r2SCAN+rVV10 run on one iron atom on an unsupported 1H-MoS₂ monolayer with two neighbouring sulfur vacancies on the upper side (remark: not checked against measurements; assumes that the spin changes freely) finished: barrier to pass through the sheet from where it lands (from above) = 3.13 eV, barrier to pass through the sheet from where it lands (from below) = 1.67 eV
RPBE on r2SCAN+rVV10 geometries run on one Li atom on free-standing monolayer 1T-PtSe2 with one Pt vacancy (remark: not checked against measurements; a trap on the path costs more to leave) finished: barrier to pass through the sheet from where it lands (from above) = 0.54 eV, barrier to pass through the sheet from where it lands (from below) = 0.92 eV
r2SCAN+rVV10 run on single K atom on a freestanding h-BN monolayer with a tetravacancy made by removing one boron atom and its three nearest neighbours (remark: not checked against measurements) finished: barrier to pass through the sheet from where it lands = 2.63 eV
HSE06+rVV10 on r2SCAN+rVV10 geometries run on single Al atom on free-standing pristine h-BN monolayer (remark: not checked against measurements) finished: barrier to pass through the sheet from where it lands = 6.11 eV
HSE06+rVV10 on r2SCAN+rVV10 geometries run on single W atom on free-standing monolayer 1H-WS₂ with one S of the top layer substituted by O (remark: not checked against measurements; a trap on the path costs more to leave; from below, a trap on the path costs more to leave; assumes that the spin changes freely) finished: barrier to pass through the sheet from where it lands (from above) = 2.10 eV, barrier to pass through the sheet from where it lands (from below) = 1.46 eV
r2SCAN+rVV10 run on isolated In atom on substrate-free 1H-MoTe₂ single layer with a through-thickness Te divacancy, one Te atom missing from each face at the same lateral site (remark: not checked against measurements; the top is a crossing of two electronic states; assumes that the spin changes freely; leaving the opening costs more) finished: barrier to pass through the sheet from where it lands = 1.07 eV, barrier to pass through the sheet from its deepest site = 1.16 eV
HSE06+rVV10 on r2SCAN+rVV10 geometries run on one Fe atom on free-standing monolayer h-BN with a four-atom hole (one N and its three neighbours) (remark: not checked against measurements; leaving the opening costs more) finished: barrier to pass through the sheet from where it lands = 0.07 eV
rev-vdW-DF2 on r2SCAN+rVV10 geometries run on single Cr atom on a pristine 2D GaSe sheet, one monolayer thick and freestanding (remark: not checked against measurements; a trap on the path costs more to leave) finished: barrier to pass through the sheet from where it lands = 0.52 eV
HSE06+rVV10 on r2SCAN+rVV10 geometries run on one Na atom on free-standing graphene with a divacancy whose 4 rim atoms are replaced by N (remark: not checked against measurements; leaving the opening costs more) finished: barrier to pass through the sheet from where it lands = 0.99 eV
r2SCAN+rVV10 on rev-vdW-DF2 geometries run on one Cs atom on free-standing monolayer 1H-TaS2 with two S vacancies, one in each face and as close as they can be (remark: not checked against measurements; noisy, as this method makes the sheet falsely magnetic) finished: barrier to pass through the sheet from where it lands = 5.26 eV
HSE06+rVV10 on r2SCAN+rVV10 geometries run on single Al atom on freestanding 1H-MoS₂ monolayer with one S vacancy in the top S layer (remark: not checked against measurements; assumes that the spin changes freely) finished: barrier to pass through the sheet from where it lands (from above) = 4.04 eV, barrier to pass through the sheet from where it lands (from below) = 3.36 eV
r2SCAN+rVV10 run on lone zirconium adatom on suspended monolayer 1H-WS₂ with one W and three of its coordinating S atoms missing, cut from the upper surface (remark: not checked against measurements; the atom falls into the opening, which then holds it; a hop in from further out wasn't calculated; leaving the opening costs more) finished: barrier to pass through the sheet from where it lands (from above) = 0.00 eV, barrier to pass through the sheet from where it lands (from below) = 0.00 eV
RPBE on r2SCAN+rVV10 geometries run on isolated Pd atom on substrate-free 1H-WSe₂ single layer with a through-thickness Se divacancy, one Se atom missing from each face at the same lateral site (remark: not checked against measurements) finished: barrier to pass through the sheet from where it lands = 3.12 eV
r2SCAN+rVV10 run on isolated Ni atom on substrate-free 1H-MoTe₂ single layer with a through-thickness Te divacancy, one Te atom missing from each face at the same lateral site (remark: not checked against measurements) finished: barrier to pass through the sheet from where it lands = 0.61 eV
HSE06+rVV10 on r2SCAN+rVV10 geometries run on Cu single atom on defective free-standing graphene with one C vacancy (remark: not checked against measurements; leaving the opening costs more) finished: barrier to pass through the sheet from where it lands = 1.07 eV
rev-vdW-DF2 on r2SCAN+rVV10 geometries run on one Zr atom on defect-free freestanding single-layer 1H-MoSe₂ (remark: not checked against measurements; a trap on the path costs more to leave; assumes that the spin changes freely) finished: barrier to pass through the sheet from where it lands = 0.23 eV
RPBE on r2SCAN+rVV10 geometries run on one Cu atom on free-standing monolayer h-BN with a single B vacancy, at 6% biaxial tension (remark: not checked against measurements; leaving the opening costs more) finished: barrier to pass through the sheet from where it lands = 0.21 eV
r2SCAN+rVV10 run on single Sr adatom on free-standing graphene with a divacancy whose reconstruction gives three five-membered and three seven-membered rings (remark: not checked against measurements) finished: barrier to pass through the sheet from where it lands = 9.84 eV
r2SCAN+rVV10 run on isolated Ag atom on suspended defect-free single-layer h-BN, strained 4% biaxially in tension (remark: not checked against measurements) finished: barrier to pass through the sheet from where it lands = 7.53 eV
RPBE on r2SCAN+rVV10 geometries run on isolated Sn atom on substrate-free 1T-TiS₂ single layer with a cross-layer S vacancy pair on nearest-neighbour top and bottom sites (remark: not checked against measurements; the empty opening is metastable) finished: barrier to pass through the sheet from where it lands = 1.64 eV, barrier to pass through the sheet from its deepest site = 1.73 eV
RPBE on rev-vdW-DF2 geometries run on one Sc atom on defect-free freestanding single-layer 1H-NbS₂ (remark: not checked against measurements) finished: barrier to pass through the sheet from where it lands = 3.60 eV
RPBE on r2SCAN+rVV10 geometries run on one Ru atom on free-standing pristine monolayer MoS₂ in the 1H phase, under 4% biaxial tension (remark: not checked against measurements; assumes that the spin changes freely) finished: barrier to pass through the sheet from where it lands = 1.34 eV, barrier to pass through the sheet from its deepest site = 1.32 eV
HSE06+rVV10 on r2SCAN+rVV10 geometries run on lone Al atom on free-standing graphene with a triangular tetravacancy (central C and its three neighbours missing) singly H-terminated at its 6 rim sites (remark: not checked against measurements) finished: barrier to pass through the sheet from where it lands = 1.30 eV
HSE06+rVV10 on r2SCAN+rVV10 geometries run on one cadmium atom on an unsupported, defect-free hexagonal bilayer of SiO₂ (remark: not checked against measurements) finished: barrier to pass through the sheet from where it lands = 1.61 eV